DFT results

r2SCAN meta-GGA run on YMgPdAu (space group F-43m, no. 216) finished: modulus of rigidity (G) = 16.1 GPa, Young's modulus = 45.8 GPa, transverse contraction ratio = 0.42, density = 8.76 g/cc, bulk modulus under hydrostatic loading = 93.5 GPa, universal anisotropy index A^U = 0.51
r²SCAN+rVV10 run on K2AuAs (space group Cmcm, no. 63) finished: closest Au–As contact distance = 2.50 Å, closest K–As contact distance = 3.33 Å